* LiPt4CuZnAl [P4/mmm], (112) surface: r2SCAN meta-GGA (remark: on (112), with the saddle 0.19 eV below the gas) barrier to splitting gaseous H2O in r2SCAN 0.00 eV
* TaPd2Cu [Pmmn]: r2SCAN meta-GGA formation energy -0.32 eV per atom
* Cs2HfTe3(100) surface [Cmcm, orthorhombic]: r2SCAN+rVV10 surface energy 0.24 J/m²
* ordered Mg0.5Cd0.5S [I-42d, tetragonal]: HSE06 hybrid DFT theoretical band gap 3.23 eV
* GeTe (germanium(II) telluride) [Pnma, orthorhombic]: r2SCAN+rVV10 formation energy -0.01 eV per atom [measured: GeTe (R3m): formation enthalpy -33.4 kJ/mol, or -0.173 eV/atom (298 K)]
* RuV2(103) surface [I4/mmm, tetragonal]: r2SCAN meta-GGA surface energy 2.99 J/m²
* ordered In1.5Al0.5Se0.5S2.5 [P31, trigonal], Zn_Al: r2SCAN, against HSE06's band edges defect's acceptor level, above the valence-band top 0.98 eV, defect's deepest level, from the nearer band edge 0.98 eV
* CuNi3 [I4/mmm, tetragonal]: r2SCAN meta-GGA volume 10.7 Å³ per atom
* Ge5O8 [P21/c, monoclinic]: r2SCAN, with faces that a learned potential relaxed and DFT didn't formation energy of a 5 nm particle, from slabs that a learned potential relaxed and DFT didn't -1.586 eV per atom
* RhIrP [P4/nmm], (101) surface: r2SCAN meta-GGA surface energy 1.87 J/m²
* Mo5N3(10-10) surface [P63/mmc, hexagonal]: r2SCAN meta-GGA surface energy 2.60 J/m²
* Ni2Ga3 [P3m1]: r2SCAN meta-GGA density 8.02 g/cm³, energy above competing phases 55 meV/atom, cohesive energy 3.94 eV/atom, states at Fermi level 0.32 per eV per atom
* Cl4Lu2O [P42/n, tetragonal]: r2SCAN meta-GGA volume 22.3 Å³ per atom
* CdGeLi2O4 [P21, monoclinic]: HSEsol net magnetic moment 0.00 μB per atom
* ordered Mg0.5Zn0.5BeO2 [Pc, monoclinic]: r2SCAN meta-GGA volume 9.0 Å³ per atom
* Al2Rh3Ta(102) surface [P4/mmm, tetragonal]: r2SCAN meta-GGA work function 4.56 eV
* MoZn3In8Sn4Sb15Se [Cm]: r2SCAN+rVV10 formation energy -0.07 eV per atom
* Sr2Ni2GeP [P21]: r2SCAN meta-GGA volume 20.6 Å³ per atom
* GePt2(11-23) surface [P63/mmc, hexagonal]: r2SCAN meta-GGA surface energy 1.26 J/m²
* ordered Mg0.5Zn0.5O [Pna21, orthorhombic]: the RPA on the rivals' mixture (on r2SCAN's orbitals) energy above the rivals' mixture by the RPA 55 meV per atom
* Cu2KPS4(001) surface [Pbcm, orthorhombic]: r2SCAN meta-GGA (remark: may be polar) surface energy 0.49 J/m²
* Ag3CuZn2(20-1) surface [C2/m, monoclinic]: r2SCAN meta-GGA surface energy 1.11 J/m²
* ScCo3Al6Si2 [P6/mmm], (20-21) surface: r2SCAN meta-GGA surface energy 0.99 J/m²
* AsClLa4O8Si2 [P21/m, monoclinic]: r2SCAN+rVV10 formation energy -3.32 eV per atom
* B2HoN4Nd [R32, rhombohedral]: r2SCAN meta-GGA bulk modulus 166 GPa
* Ba6O18Te2Ti3(110) surface [Cm, monoclinic]: r2SCAN meta-GGA surface energy 0.85 J/m²
* O3-NaO2Sc [R-3m, rhombohedral], H_i: the study of a defect in HSE06 (on r2SCAN+rVV10's structures) interstitial hydrogen's donor level below the conduction-band bottom, by HSE06 1.57 eV, defect's acceptor level by HSE06, above the valence-band top 4.26 eV, defect's deepest level by HSE06, from the nearer band edge 1.57 eV
* F4Hg2O3S [P21/c, monoclinic]: HSE06+D3 theoretical band gap 3.16 eV
* ZrGe7O16 [I-4], (101) surface: r2SCAN meta-GGA surface energy 0.88 J/m²
* Na8Li2H(CH3)(CN2)4 [P-1, triclinic]: r2SCAN+rVV10 density 1.96 g/cm³, energy above competing phases 51 meV/atom, cohesive energy 4.15 eV/atom
* SmTiO2N [Pc]: r2SCANh volume 11.8 Å³ per atom
* O8Sn3Zr [P21212, orthorhombic]: GGA-PBEsol volume 12.1 Å³ per atom